Computed values

Within r²SCAN with HSE06 band edges, C on O's site in RbYO2 in R-3m (remark: further charges may be stable) is found to have a unpaired electrons (charge +4) of 0.00, a unpaired electrons (charge 0) of 2, a unpaired electrons (charge -1) of 1 and a unpaired electrons (charge -2) of 0.00.
Within r²SCAN with HSE06 band edges, v_N in La(CN2)Cl in P21/m (Wyckoff position 2e at (0.57, 0.25, 0.84)) is found to have a unpaired electrons (charge +1) of 0.00, a unpaired electrons (charge 0) of 1, a unpaired electrons (charge -1) of 0.00 and a unpaired electrons (charge -3) of 0.00.
Within r²SCAN with HSE06 band edges, Sn_In in InAl3P4 (indium aluminum phosphide) in P-43m (remark: further charges may be stable) is found to have a unpaired electrons (charge +1) of 0.00 and a unpaired electrons (charge 0) of 1.
Within r²SCAN+rVV10 with HSE06 band edges, Se_I in HfI4 (hafnium iodide) in C2/c (Wyckoff site 8f, x = 0.06, y = 0.12, z = 0.62) is found to have a unpaired electrons (charge +1) of 0.00, a unpaired electrons (charge 0) of 1 and a unpaired electrons (charge -1) of 0.00.